DFT results

| Crystal | Space group | Theory | Lower of the donor d fraction at the top of the valence band and the acceptor d fraction at the bottom of the conduction band [%] |
|---|---|---|---|
| Li3Co2VO6 | C2 | r2SCAN+U | 57 |
| CoV2O5F2 | C2/c | r2SCAN+U | 80 |